Computed values

orthorhombic TiNiSi, +1% axial strain in the [100] direction by r2SCAN → calculated energy gap 0.00 eV
Sn5SiN8 (R-3m) by HSE06 → calculated energy gap 1.61 eV
TiO2 (P63/mmc) by LDA+U → calculated energy gap 3.61 eV [experiment: TiO2 (tetragonal): band gap 3.1 eV]
Ge3Cl2Br4 (P-3m1) by HSE12s → calculated energy gap 3.04 eV
C4Cl3CoO4Ge (R3), at the lattice parameters of C4Cl3CoO4Si by LDA → calculated energy gap 3.07 eV
Sc6AlN7 (I4/mmm), at a pressure of 1.5 GPa by HSE06 → calculated energy gap 0.97 eV
Sc3Ag2Si4 (C2/m) by PBEsol → calculated energy gap 0.00 eV
PtGeTe (Pca21) by HSE06 → calculated energy gap 0.34 eV